Formula & Symmetry & System & measured & Functional & Remark & Result \\
\hline
B2NSb & P3m1 & - & - & DFT-PBE & - & volume 12.2 Å³/atom \\
TaPbSe2 & P-6m2 & at 4 GPa & - & DFT-PBE & - & near-Fermi-level density of states (DOS, window half-width ≈ 0.2 eV) 0.396 states/eV per atom; average electron speed at the Fermi level 5.004 10⁵ m/s \\
tsumoite (BiTe) & - & - & - & GFN1-xTB (tight binding) & - & K_0 72 GPa \\
VW3 & Cmmm & +1.6% biaxial strain in the (010) plane & - & r2SCAN+SOC & - & near-Fermi-level density of states (DOS, window half-width ≈ 0.2 eV) 0.464 states/eV per atom; average electron speed at the Fermi level 5.493 10⁵ m/s; E_strain 10.15 meV/atom; half-trace of the in-plane stress tensor (compression negative) 6.596 GPa \\
platinum silicide (Pt2Si3) & P63/mmc & - & - & DFT-PBE & doubtful: it includes the strain energy of another functional's geometry & formation energy -0.48 eV atom⁻¹ \\
GeSi3 & R3m & - & - & PET-MAD-S 1.6 (machine-learned potential) & - & volume 20.8 Å³/atom \\
In2SeS & Pm & ε_biax = +2.4% in the (001) plane & - & PBE+D3(BJ) & - & volume 28.5 Å³/atom \\
tungsten tantalum chromium nitride (WTa5Cr2N8) & C2/m & - & - & RPBE & - & magnetic moment per atom 0.09 μB per atom \\
intermetallic Mn3Ga & Pm & ε_biax = -0.75% in the (001) plane & unstrained Mn3Ga (D0_22, I4/mmm): saturation moment per atom 0.1 μB & DFT-PBEsol & - & magnetic moment per atom 0.00 μB per atom \\
Sn2BiTaO6 & Fm-3m & on the lattice of Pb2BiTaO6 & - & WC & - & calculated electronic band gap 0.36 eV \\
LaNiHgSi & Cmmm & - & - & DFT-PBE & - & near-Fermi-level density of states (DOS, window half-width ≈ 0.2 eV) 0.677 states/eV per atom \\
aluminum indium oxide (AlInO3) & R-3c & - & - & DFT-PBE & - & hole eff. mass (directional harmonic avg.) 1.836 m0 \\